Calculated properties

rev-vdW-DF2 run on SiH2Cl2 adsorbed on bare RuO2(110), coverage 0.85 per nm², intact (remark: the same calculation in r2SCAN+rVV10 missed its lab check; at best metastable, as a reacted form is lower in r2SCAN+rVV10) finished: adsorption energy (negative if bound) = -1.22 eV
r2SCAN+rVV10 run on planar-constrained hexagonal h-AlN with 8.33% of the cations replaced by Y, lattice-matched in plane to wurtzite (0001), biaxially strained by +2%, one SQS supercell (Al44Y4N48) (remark: not checked against measurements) finished: energy relative to the wurtzite film = 270.4 meV per formula unit